First-principles data

Formula	Symmetry	System	Theory	Result
ilmenite-type CoMnO3	-	300 K	r2SCAN+U	lattice thermal conductivity along the a axis within a single 100 nm grain 11 W/m-K; b-axis κph within one 100 nm crystallite 11 W/m-K; κL along c in a single 100 nm grain 8.3 W/m-K
half-Heusler BiCoZr	-	600 K	r2SCAN meta-GGA	frequency at which the normalised accumulated lattice thermal conductivity reaches 50% 71 cm-1; frequency at which the normalised accumulated lattice thermal conductivity reaches 90% 164 cm-1
MgO4Sc2	No. 227	300 K	r2SCAN meta-GGA	median heat-carrier MFP 110 nm; median group velocity of heat-carrying phonons 4.6 km/s; median τ of heat-carrying phonons 23 ps
Rb2Te	No. 194	-	r2SCAN and r2SCAN+rVV10	high-frequency dielectric constant ε∞ 3.97; ionic part of the relative permittivity 6.30; refraction index 1.99; double refraction 0.031; reflectivity below the band gap 0.110; αe 14.7 Å³ per formula unit
CaP	No. 187	-	r2SCAN meta-GGA	high-frequency dielectric constant ε∞ 7.53; ionic part of the relative permittivity 4.83; refraction index 2.74; double refraction 0.832; reflectivity below the band gap 0.217; αe 7.93 Å³ per formula unit
AlCuMg2Se4	No. 121	600 K	r2SCAN meta-GGA	median heat-carrier MFP 41 nm; median group velocity of heat-carrying phonons 2.2 km/s; median τ of heat-carrying phonons 17 ps
BiCaCuS3	No. 11	conduction electrons	HSE06+SOC	thermoelectric power (TEP) at 600 K with doping of 1e+18 per cubic centimetre -579 uV/K; thermoelectric power (TEP) at 600 K with doping of 1e+19 per cubic centimetre -381 uV/K; thermoelectric power (TEP) at 600 K with doping of 1e+20 per cubic centimetre -188 uV/K; thermoelectric power (TEP) at 600 K with doping of 1e+21 per cubic centimetre -50 uV/K
BaAuSe3	P21/m	electrons	HSE06+SOC	thermoelectric power (TEP) at 900 K with doping of 1e+18 per cubic centimetre -1 uV/K; thermoelectric power (TEP) at 900 K with doping of 1e+19 per cubic centimetre -1 uV/K; thermoelectric power (TEP) at 900 K with doping of 1e+20 per cubic centimetre 0 uV/K; thermoelectric power (TEP) at 900 K with doping of 1e+21 per cubic centimetre 4 uV/K